DFT results

Q: What does PBEsol+DMFT give for the (010) surface of Zr2FeSi2 (C2/m) (3.9 Å film)?
A: The largest long-lived d-shell local moment in the paramagnetic state is 0.474 Bohr magnetons, the largest instantaneous d-shell moment m_inst is 1.829 Bohr magnetons and the m*/m_band is 1.184.

Q: What does PBEsol+DMFT give for a cadmium atom occupying a manganese lattice site in monoclinic MnAuSe4 (P2/m) (x_Cd = 25%)?
A: The largest long-lived d-shell local moment in the paramagnetic state is 2.740 Bohr magnetons and the largest instantaneous d-shell moment m_inst is 3.064 Bohr magnetons.

Task: estimate the PBEsol+DMFT result for tetragonal Zr2Ni2GaSb (I-42d).
Answer: largest long-lived d-shell local moment in the paramagnetic state 0.028 Bohr magnetons and largest instantaneous d-shell moment m_inst 1.007 Bohr magnetons

Task: estimate the PBEsol+DMFT result for a silver atom occupying a manganese lattice site in orthorhombic MgMnHfSe4 (Imma) (substitution level 1/4).
Answer: largest long-lived d-shell local moment in the paramagnetic state 4.765 Bohr magnetons and largest instantaneous d-shell moment m_inst 4.790 Bohr magnetons

Q: What does PBEsol+DMFT give for Mo substituting for Mg in MgC2 (P42/mnm) (1 in 16)?
A: The largest long-lived d-shell local moment in the paramagnetic state is 1.715 Bohr magnetons and the largest instantaneous d-shell moment m_inst is 2.201 Bohr magnetons.

Task: estimate the PBEsol+DMFT result for orthorhombic FePt2Mn (Cmmm).
Answer: largest long-lived d-shell local moment in the paramagnetic state 3.900 Bohr magnetons and largest instantaneous d-shell moment m_inst 4.012 Bohr magnetons

Q: What does PBEsol+DMFT give for tetragonal ZrTiSi (P4/nmm)?
A: The largest long-lived d-shell local moment in the paramagnetic state is 0.294 Bohr magnetons, the largest instantaneous d-shell moment m_inst is 1.654 Bohr magnetons and the m*/m_band is 1.232.

Q: What does PBEsol+DMFT give for orthorhombic Ta3VN3 (Fmm2)?
A: The largest long-lived d-shell local moment in the paramagnetic state is 0.813 Bohr magnetons, the largest instantaneous d-shell moment m_inst is 1.946 Bohr magnetons and the m*/m_band is 1.699.

Q: What does PBEsol+DMFT give for monoclinic CoNiB2 (C2/m)?
A: The largest long-lived d-shell local moment in the paramagnetic state is 0.167 Bohr magnetons, the largest instantaneous d-shell moment m_inst is 1.415 Bohr magnetons and the m*/m_band is 1.289.

Q: What does PBEsol+DMFT give for Au substituting for Al in Mn2CoAl (F-43m) (1 in 8)?
A: The largest long-lived d-shell local moment in the paramagnetic state is 3.252 Bohr magnetons and the largest instantaneous d-shell moment m_inst is 3.485 Bohr magnetons.

Q: What does PBEsol+DMFT give for a tin atom occupying an indium lattice site (site 2 of 2) in tetragonal Rh4NiZnIn2 (P4/mmm) (x_Sn = 12.5%)?
A: The largest long-lived d-shell local moment in the paramagnetic state is 0.774 Bohr magnetons and the largest instantaneous d-shell moment m_inst is 1.148 Bohr magnetons.

Q: What does PBEsol+DMFT give for a (111)-oriented cubic Cr2Pt6B surface (Fm-3m) (13.8 Å thick)?
A: The largest long-lived d-shell local moment in the paramagnetic state is 4.321 Bohr magnetons and the largest instantaneous d-shell moment m_inst is 4.412 Bohr magnetons.